compound & symmetry & theory & cell volume per atom [A^3/atom] \\
\hline
orthorhombic BaCaZnBi$_2$ & Cmc2$_1$, #36 & DFT (r2SCAN) & 33.4 \\